We ran PBEsol on NbRuAl2 (I-4m2) and found that its resistivity times mean free path, ρλ (mean over directions) is 13.89 10⁻¹⁶ Ω m², its resistivity times mean free path, ρλ (in the basal plane) is 26.07 10⁻¹⁶ Ω m², its resistivity times mean free path, ρλ (along c) is 7.180 10⁻¹⁶ Ω m², its Poisson's ratio (Hill average) is 0.361, its longitudinal speed of sound in a polycrystal is 6.086 km/s and its transverse speed of sound in a polycrystal is 2.839 km/s.
When ordered Zn$_{0.5}$Hg$_{0.5}$Se (#115) is calculated with PBEsol, the volume is 25.5 Å³ per atom.
When InAl$_{2}$As$_{3}$ (#119) is calculated with PBE+D3(BJ), the volume is 24.5 Å³ per atom.
We ran PBEsol on HSE06 bands+SOC on 2H-SnS2 (P-3m1) and found that its hole mobility at 300 K (in the basal plane) is 5.933 cm²/(V s), its hole mobility at 300 K (along c) is 40.62 cm²/(V s), its hole mobility at 300 K (along the stress) is 5.933 cm²/(V s) and its hole mobility at 300 K (across the stress, on average) is 23.28 cm²/(V s).
We ran PBEsol on zinc-blende AlP (F-43m) and found that its lattice constant a is 5.469 Å, its density is 2.353 g/cm³, its mean distance to the nearest neighbour is 2.368 Å, its shortest distance from P to its first shell of neighbours is 2.368 Å and its longest distance from P to its first shell of neighbours is 2.368 Å. Experimentally, it has a = 5.46 Å (300 K) and a density of 2.4 g/cm³ (cubic, 300 K).
We ran LDA on ordered Cd$_{0.5}$Zn$_{0.5}$Te (#160) and found that its calculated band gap is 0.74 eV.
We ran PBEsol on GaP (-1.5% biaxial strain parallel to (001)) and found that its calculated band gap is 1.29 eV. Experimentally, unstrained GaP (zinc blende, F-43m) has a band gap of 2.26 eV (indirect).
We ran PBEsol on 3C-SiC (applied [001]–[110] shear of +3.6%) and found that its lowest optical phonon at the zone centre (negative if imaginary) is 765.9 cm⁻¹.
When Li4SeS (P4/mmm) is calculated with PBEsol+D3 (remark: doubtful: it includes the strain energy of another functional's geometry), the energy of mixing from Li2S and Li2Se in the Fm-3m structure is 6.765 meV/atom.
We ran LDA on Na4ICl3 (Pm-3m) and found that its calculated band gap is 4.56 eV.
When GaAs (+1.2% biaxial strain parallel to (001)) is calculated with r2SCAN, the energy relative to the unstrained cell is 2.444 meV/atom and the mean in-plane stress, positive in tension is 1.435 GPa.
When 3R-WSe$_{2}$ (#160) is calculated with vdW-DF2, the calculated band gap is 0.90 eV. Measurements on WSe2 (phase not stated) find a band gap of 1.2 eV (indirect, bulk, p-type).
When LaLiSi$_{3}$ (#107) is calculated with PET-MAD-S 1.6 (machine-learned potential), the lowest optical phonon at the zone centre (negative if imaginary) is -75.42 cm⁻¹.
When zinc-blende ZnSe (F-43m) (at 4 GPa) is calculated with GW (G0W0 from PBE), the calculated smallest direct gap is 2.660 eV. When ZnSe (zincblende, F-43m) at ambient pressure is measured, the band gap is 2.7 eV (298 K).
When K2NiF4-type Ba$_{2}$SnO$_{4}$ (under 4.5 GPa) is calculated with PBEsol, the lattice constant a is 4.098 Å, the lattice constant c is 13.03 Å, the density is 6.945 g/cm³, the mean distance to the nearest neighbour is 2.193 Å, the shortest distance from Sn to its first shell of neighbours is 2.049 Å and the longest distance from Sn to its first shell of neighbours is 2.064 Å. Measurements on Ba2SnO4 (I4/mmm) find a density of 6.4 g/cm³ (nanostructure, experimental, nanocrystalline powder, hydrostatic in toluene). Measurements on Ba2SnO4 (K2MgF4 type, I4/mmm) at ambient pressure find a = 4.14, c = 13.295 Å.
When TiAl$_{2}$ (#63) is calculated with LDA, the calculated band gap is 0.00 eV.